DFT results

Within G0W0@r2SCAN, tetragonal Ba5InI4 (barium indium iodide) [I4/m, No. 87] is found to have a quasiparticle band narrowing at the Fermi energy (G₀W₀ on top of r²SCAN) of -1 %, a G0W0 occupied bandwidth (r2SCAN starting point) of 0.92 eV and a quasiparticle renormalization factor Z at EF from G₀W₀ on top of r²SCAN of 0.63. orthorhombic MgTi2O4 (magnesium titanium oxide) [Cmcm, No. 63] was studied in G0W0@r2SCAN, where its quasiparticle band narrowing at the Fermi energy (G₀W₀ on top of r²SCAN) equals 7 %, its G0W0 occupied bandwidth (r2SCAN starting point) equals 1.95 eV and its quasiparticle renormalization factor Z at EF from G₀W₀ on top of r²SCAN equals 0.524.